Computed values

With HSE06@PBE, we obtain for trigonal SrMg₂F₆ [P3̄m1] a computed smallest direct gap of 8.660 eV.
With DFT-PBE, we obtain for orthorhombic ZrTiSi₂ [Pmmm] (pressurized to 12 GPa) a volume of 15 Å³ per atom.
With DFT-PBEsol, we obtain for CoGe [P63/mmc] a volume of 13 Å³ per atom.
With vdW-DF-cx, we obtain for orthorhombic MnSiN₂ [Pna2₁] (spin-paired calculation) (remark: doubtful: it includes the strain energy of another functional's geometry) an energy relative to the ferromagnetic start of 811.3 meV per Mn atom.